Computed values

r²SCAN+rVV10 run on Li₃CaCuTe₃ (lithium calcium copper telluride) in I-4m2 finished: energy of formation = -1.1 eV per atom
r2SCAN run on CrCoGa₄ intermetallic in P4/mmm finished: energy of formation = -0.1 eV per atom
r²SCAN+rVV10 run on GeSbBr8 in P-1 finished: energy of formation = -0.6 eV per atom
r²SCAN+rVV10 run on CsCu2F6 in I41/amd finished: energy of formation = -2.2 eV per atom
r2SCAN run on FeCoCu₂Be₃ intermetallic in Cmcm finished: energy of formation = -0.1 eV per atom
PBEsol run on Nb₂PdSn₂ intermetallic in Pbcm finished: energy of formation = -0.3 eV per atom
r2SCAN run on ZnFe₂S₄ (zinc iron sulfide) in Pc finished: energy of formation = -0.6 eV per atom
r²SCAN+rVV10 run on LaCCl in C2/m finished: energy of formation = -1.5 eV per atom
r2SCAN run on AgO (silver oxide) in C2/m finished: energy of formation = -0.1 eV per atom [measured: Ag2O2 (P21/c): formation enthalpy = -24.28 kJ/mol, or -0.06291 eV/atom]
r2SCAN run on YMo4N5 in Pbcm finished: energy of formation = -0.9 eV per atom
r²SCAN+rVV10 run on SiTe in Cmc2₁ finished: energy of formation = 0.0 eV per atom
r2SCAN run on ZrNbWN₅ (zirconium niobium tungsten nitride) in Pnma finished: energy of formation = -1.0 eV per atom